Neutral interstitial Pt in B2Pt5 (P-1, No. 2) (28-atom cell, B-rich) was studied in r2SCAN, where its formation energy equals 2.1 eV. Neutral Sc on the Ag site (14-fold site) in Ag4AlSc5 (P4/mmm, No. 123) (40-atom cell, from the pure elements) was studied in PET-MAD-S 1.6 (machine-learned potential), where its formation energy equals 1.1 eV. A neutral Pt monovacancy (next to 4 Ga and 8 Pt) in GaPt6Ti (P4/mmm, No. 123) (32-atom cell, from the pure elements) was studied in HSE06 (remark: doubtful: it includes the strain energy of another functional's geometry), where its formation energy equals 1.4 eV. A neutral In vacancy in InHS (P-1) (24-atom cell, from the pure elements) was studied in HSE06+D3(BJ) (remark: doubtful: it includes the strain energy of another functional's geometry), where its formation energy equals 3.3 eV. A neutral S monovacancy (next to 2 Co and 2 Cu) in Co3Cu3S8 (R-3m, No. 166) (28-atom cell, from the pure elements) was studied in PBEsol, where its formation energy equals 1.4 eV. Neutral interstitial C in CMgO3 (P321, No. 150) (45-atom cell, from the pure elements) was studied in rSCAN (remark: doubtful: it includes the strain energy of another functional's geometry), where its formation energy equals 5.2 eV. Neutral In on the As site (site 3 of 6) in As6GaIn6N (Cm, No. 8) (42-atom cell, from the pure elements) was studied in r2SCAN, where its formation energy equals 2.3 eV. Within r2SCAN+SOC, a neutral Rh monovacancy in Pt5RhY2 (Pbam, No. 55) (32-atom cell, from the pure elements) (remark: doubtful: it includes the strain energy of another functional's geometry) is found to have a formation energy of 0.8 eV. A neutral Se monovacancy (site 1 of 6) in ReS2Se6W3 (Pm, No. 6) (24-atom cell, from the pure elements) was studied in rVV10 (remark: doubtful: the cells may differ in a second way, such as a distortion that only some of them made, so their differences needn't come from the stated change), where its formation energy equals 2.6 eV. A neutral Si-on-N antisite (site 1 of 2) in Hf4SiN3 (P63/mmc) (64-atom cell, from the pure elements) was studied in PBEsol, where its formation energy equals 5.7 eV. Within r2SCAN+D3(BJ), neutral Al on the Hf site (12-fold site) in AlHf6Mo (C2/m, No. 12) (32-atom cell, from the pure elements) (remark: doubtful: it includes the strain energy of another functional's geometry) is found to have a formation energy of -0.5 eV. A neutral Pd monovacancy (next to 7 Ag, 1 Mg and 4 Pd) in Ag5MgPd6 (C2/m, No. 12) (36-atom cell, from the pure elements) was studied in rev-vdW-DF2 (remark: doubtful: it includes the strain energy of another functional's geometry), where its formation energy equals 1.1 eV. Within PET-OMAD-S (machine-learned potential), a neutral W monovacancy (site 2 of 3) in MoTaW6 (Cmmm, No. 65) (32-atom cell, from the pure elements) is found to have a formation energy of 3.4 eV. Within r2SCAN, a neutral Pd monovacancy in AgInPd2Sc4 (R-3m, No. 166) (32-atom cell, from the pure elements) is found to have a formation energy of 2.6 eV. A neutral W vacancy in Ti2WCo (P4/mmm) (32-atom cell, from the pure elements) was studied in PBEsol, where its formation energy equals 2.2 eV. Within r2SCAN+SOC, a neutral Zr monovacancy (next to 3 N) in CNSn2Zr4 (P-3m1, No. 164) (32-atom cell, from the pure elements) (remark: doubtful) is found to have a formation energy of 2.5 eV. Within LDA, neutral Co on the Ni site in CCo2NiSc (P4/mmm, No. 123) (30-atom cell, from the pure elements) (remark: doubtful: it includes the strain energy of another functional's geometry) is found to have a formation energy of -0.1 eV. A neutral Mo monovacancy (site 3 of 4) in Mo3Ta (P4/mmm, No. 123) (32-atom cell, Mo-rich) was studied in BEEF-vdW (remark: doubtful: it includes the strain energy of another functional's geometry), where its formation energy equals 3.8 eV. A neutral Pt vacancy (site 2 of 2) in Pt2Cu3Al4 (P2/m) (36-atom cell, from the pure elements) was studied in r2SCAN, where its formation energy equals 2.3 eV. Within rMS-RPBEl, a neutral In monovacancy (site 3 of 4) in GaIn2Sb3 (P3m1, No. 156) (36-atom cell, from the pure elements) (remark: doubtful: it includes the strain energy of another functional's geometry) is found to have a formation energy of 2.0 eV. A neutral Mg vacancy in SrMg2Ag9 (R-3m) (48-atom cell, from the pure elements) was studied in optPBE-vdW (remark: doubtful: it includes the strain energy of another functional's geometry), where its formation energy equals 1.2 eV. Within r2SCAN, neutral Pd on the Sb site (site 2 of 3) in CaPd3Sb4Sr2 (P-4m2, No. 115) (30-atom cell, from the pure elements) is found to have a formation energy of 0.4 eV. Within HSE06, a neutral C monovacancy (5-fold site) in ordered Cs0.5Na0.5C (Pbcm, No. 57) (32-atom cell, from the pure elements) (remark: doubtful: it includes the strain energy of another functional's geometry) is found to have a formation energy of 3.5 eV. A neutral Li monovacancy (site 2 of 3) in BiLi3O4 (P2/c, No. 13) (32-atom cell, from the pure elements) was studied in PBEsol, where its formation energy equals 4.9 eV. Within r2SCAN, a neutral Ti monovacancy (site 1 of 2) in NbPt12Ti3 (P4/mmm, No. 123) (32-atom cell, from the pure elements) is found to have a formation energy of 2.7 eV. Within HSE06, a neutral H interstitial in Ca4Sb2S (I-42d) (28-atom cell, from the pure elements) (remark: doubtful: it includes the strain energy of another functional's geometry) is found to have a formation energy of 0.8 eV. A neutral Be monovacancy (next to 3 S and 1 Se) in Be2S3Se2Zn3 (R3m, No. 160) (40-atom cell, from the pure elements) was studied in PBEsol, where its formation energy equals 3.7 eV. A neutral Cu monovacancy in CuPt2Y (P4/mmm, No. 123) (32-atom cell, from the pure elements) was studied in r2SCAN (remark: doubtful), where its formation energy equals 0.7 eV. Within PBEsol, neutral Mg on the Ru site in Ca2MgO6Ru (C2/m, No. 12) (40-atom cell, from the pure elements) is found to have a formation energy of 1.2 eV. A neutral Au monovacancy (next to 8 Au and 4 Zn) in Ag4Au5Zn4 (P-1, No. 2) (26-atom cell, from the pure elements) was studied in r2SCAN+SOC (remark: doubtful: it includes the strain energy of another functional's geometry), where its formation energy equals 0.5 eV. Within r2SCAN, a neutral W monovacancy (next to 7 Ta and 1 W) in Ta13W3 (Amm2, No. 38) (32-atom cell, W-rich) is found to have a formation energy of 3.3 eV. A neutral Al interstitial in Ga4Al3As7 (R3) (42-atom cell, from the pure elements) was studied in HSE06 (remark: doubtful: it includes the strain energy of another functional's geometry), where its formation energy equals 4.1 eV.